{"formula": "In4P2AsSb", "sg": "I-4", "xc": "PBEsol", "E_f [eV/atom]": -0.15}
{"formula": "Pt₂Ir₂PdV", "sg": "Cm", "case": "superlattice with a 2 + 2 repeat", "xc": "r2SCAN", "E_f [eV/atom]": -0.22}